DFT results

crystal & theory & remark & result \\
\hline
Ag(001)/LaScO3(100) interface & r²SCAN+rVV10 with HSE06 band edges & - & electron barrier 2.62 eV \\
Ag(111)/α-silicon nitride-structured Si3N4(0001) interface & r²SCAN+rVV10 with HSE06 band edges & - & electron barrier 4.11 eV \\
Ni(111)/MoO3(100) interface & r²SCAN+rVV10 with HSE06 band edges & - & electron barrier 0.38 eV \\
Pnma Ir3Si4(100) on P-4m2 AlInAs2(001) [zincblende (100)] & r²SCAN+rVV10 with HSE06 band edges & this method failed a lab check: a barrier's change between two metals on one substrate & electron barrier 0.68 eV; hole barrier 0.72 eV \\
H-terminated diamond(001)–WB2 interface & r²SCAN with HSE06 band edges & this method failed its lab check & electron barrier 4.91 eV; hole barrier 0.39 eV \\
TmTl(110) on a cubic CdS(110) substrate & r²SCAN+rVV10 with HSE06 band edges & this method failed a lab check: a barrier's change between two metals on one substrate; 4f levels left out & electron barrier -0.19 eV; hole barrier 2.30 eV \\
Sn(101) on a monoclinic ZrO2(110) substrate & r²SCAN+rVV10 with HSE06 band edges & this method failed a lab check: a barrier's change between two metals on one substrate & electron barrier 1.31 eV; hole barrier 3.90 eV \\
CuTe on ZnO(000-1) & r²SCAN with HSE06 band edges & this method failed its lab check & electron barrier 0.73 eV; hole barrier 1.77 eV \\
TaIr3(110) on a CaBr2(010) substrate & r²SCAN+rVV10 with HSE06 band edges & this method failed a lab check: a barrier's change between two metals on one substrate & electron barrier 2.80 eV; hole barrier 3.09 eV \\
InGaAs2(001)–TiC interface & r²SCAN with HSE06 band edges & this method failed a lab check: a barrier's change between two contacts on one III–V crystal; this method failed a lab check: a barrier's change between two nitrides or other such compounds on Si or Ge & electron barrier -0.01 eV; hole barrier 0.53 eV \\
YSi(001) on a Sc2O3(110) substrate & r²SCAN+rVV10 with HSE06 band edges & this method failed a lab check: a barrier's change between two metals on one substrate & electron barrier 1.40 eV; hole barrier 4.28 eV \\
Si(111)–C49-TiSi2 interface, with As segregation & r²SCAN with HSE06 band edges & this method failed its lab check & electron barrier 0.46 eV; hole barrier 0.66 eV \\